Simulation summary

DFT-PBEsol predicts that the (100) TiVGe surface (Pnma, No. 62) (13.2 Å thick film) (remark: doubtful: the cells may be in different spin or electronic states, so their differences needn't come from the stated change) has a workfunction of 3.35 eV.
DFT-PBEsol predicts that the (100) surface of CeNi2P2 (I4/mmm) (5.8 Å film) has a workfunction of 3.76 eV.
hybrid DFT (HSE06) predicts that the (100) surface of MgIrP (Pnma) (9.5 Å film) has a workfunction of 4.39 eV.
DFT (r2SCAN) predicts that a (010) film of La<sub>6</sub>Ag<sub>5</sub>Al (parent-cubic {110} orientation, thickness of about 8 Å, with replacement of the outermost silver by zinc) has a workfunction of 3.07 eV.
DFT (r2SCAN) gives the (11-20) surface of K2MgCoH6 (P-3m1) (5.7 Å film) a workfunction of 2.53 eV.
SOGGA gives a (0001) film of Ni<sub>2</sub>Sn<sub>3</sub> (film thickness ~11 Å) a workfunction of 4.02 eV.
DFT (r2SCAN) gives the (110) Pd<sub>4</sub>AuSn surface (C2/m, No. 12) (3.6 Å thick film) a workfunction of 4.58 eV.
DFT (r2SCAN) gives the (10-10) CuSe<sub>2</sub> surface (P6<sub>3</sub>/mmc, No. 194) (9.8 Å thick film) a workfunction of 5.23 eV.